compound	symmetry	case	theory	remark	strain perpendicular to the slip plane at a shear strain of 14.9% [%]	strain perpendicular to the slip plane at a shear strain of 15.8% [%]	strain perpendicular to the slip plane at a shear strain of 16.6% [%]	strain perpendicular to the slip plane at a shear strain of 17.5% [%]	strain perpendicular to the slip plane at a shear strain of 18.4% [%]	strain perpendicular to the slip plane at a shear strain of 19.2% [%]
NaCl (sodium chloride)	Fm$\bar{3}$m	shear plane (110), shear direction [1$\bar{1}$0], remaining stresses zero	DFT-r2SCAN	past the first instability in r2SCAN	3.6	4.0	4.4	4.9	5.3	5.8